Simulation summary

DD-r2SCANH predicts that Na substituting for Li in K2LiAlP2 (space group Ibam) (1 in 4) has a theoretical widest band gap in the vicinity of the Fermi level of 3.206 eV and a theoretical E_gap (HOMO-LUMO) of 3.206 eV.
r²SCAN gives the (001) surface of EuSnF7 (space group P21) (8.1 Å film) a largest local spin magnetic moment μ_spin of 5.911 μB.
HISS gives a neutral scandium-site vacancy (VSc) (next to 4 Au, 4 Rh and 6 Sc) in tetragonal Au2RhSc3 (space group P4/mmm) (supercell size: 24 atoms) a DOS near E_F (about ±0.4 eV) of 0.484 states/eV per atom.
BEEF-vdW gives neutral antisite titanium on the lanthanum sublattice (TiLa) in rhombohedral FeTi2LaO6 (space group R3) (40-atom cell, μ_i = μ_i(pure element)) (remark: doubtful: it includes the strain energy of another functional's geometry) a ΔE_f of 2.19 eV.
rev-vdW-DF2 predicts that a phosphorus dopant on a selenium site (PSe) in tetragonal Ta2Se (space group P4/nmm) (substituted fraction x = 1/8) has a DOS near E_F (about ±0.4 eV) of 0.539 states/eV per atom.
HSE predicts that the 2H-AlCuO2 (10-10) surface (film 9.9 angstroms in thickness) has an ionisation energy of 5.50 eV.
r²SCAN predicts that monoclinic ordered W0.25Mo0.75P1.5Sb0.5 (space group Cm) has an average volume per atom of 16.4 A^3/atom.
r2SCAN+D3(BJ) predicts that rhombohedral SnCu2Cl6 (space group R3) has a reciprocal of the direction-averaged inverse hole effective mass of 3.618 mₑ.
HSE predicts that wolframite WNiO4 (remark: not the ground state) has a minimum atomic pair distance r_min of 1.789 Å.
LDA predicts that the orthorhombic Ga2InAs2Sb (100) surface (space group Imm2) (film 4.2 angstroms in thickness) has an ionisation energy of 5.14 eV.
r2SCAN+SOC predicts that a neutral Si vacancy (5-fold site) in Ba2Al4Si3Ge (space group P-4m2) (30-atom cell, from the pure elements) (remark: doubtful: it includes the strain energy of another functional's geometry) has a ΔE_f of 2.06 eV.
r²SCAN predicts that an arsenic dopant on a tellurium site (AsTe) in cubic Cs6OTe2 (space group Fm-3m) (12.5% As substitution) has a net μ_spin per cell of 1 μB and a largest local spin magnetic moment μ_spin of 0.807 μB.